First-principles data

- Ba3Gd4O9 (R3), neutral vacant Gd site (site 3 of 4), supercell size: 32 atoms: DFT (PBEsol) average outward relaxation of the first-neighbor shell around the defect 0.299 Å, greatest distance moved by any host atom 0.339 Å
- HfRhSi (Pnma), (100) surface plane, 12.9 Å thick film: r2SCAN+SOC DOS within ~0.2 eV of EF 0.532 states/eV per atom
- strontium stannate (SrSnO3) (C2221), neutral vacant O site (site 2 of 4), supercell size: 40 atoms: DD-PBE0 calculated largest gap near EF 2.342 eV, calculated energy gap between occupied and unoccupied states 2.342 eV; vs expt.: SrSnO3 (Pnma): optical gap 3.88 eV (298 K, direct allowed, undoped sample, UV-visible absorption)
- ScAuSnS2Se (Cmcm), (010) surface plane, 14.0 Å thick film: DFT (PBEsol) electron affinity (EA) 4.06 eV
- ordered ZrTe0.25Se0.75 (Pmm2): SevenNet-0 (machine-learned potential) compression modulus 94 GPa
- Mg5VO6 (C2/m): DFT (PBEsol) enthalpy of formation -2.56 eV atom⁻¹
- ZrNi2Si2 (I4/mmm), Ge on the Ni site, 1-in-10 replacement: DFT (PBEsol) DOS within ~0.4 eV of EF 0.451 states/eV per atom
- Mg2HgZn2S5 (Cm), neutral vacant Mg site (site 1 of 2), supercell size: 30 atoms: DFT (PBEsol) (remark: doubtful: the moment doesn't fit the electron count, so bands are partly filled on this k-mesh) total spin magnetic moment of the cell 0.986 μ_B, largest on-site spin moment 0.180 μ_B